First-principles data

According to r²SCAN, CsNa(NH₂)₂ (P3₂21, trigonal) has a quadrupole coupling size (Na) of 3.75 MHz, a highest NQR line (Na) of 1.90 MHz, a field gradient Vzz (N) of -7.48 ×10²¹ V/m², a field gradient's asymmetry (N) of 0.80, a quadrupole coupling size (N) of 3.70 MHz and a highest NQR line (N) of 3.51 MHz.
According to r²SCAN, Pd₈Cu₃ (C2/m, monoclinic) has a shear modulus of 50.2 GPa, a Young's modulus of 138 GPa, a Poisson ratio of 0.37, a density of 11.2 g/cm³, a hydrostatic bulk modulus of 178 GPa and a universal anisotropy index of 1.8.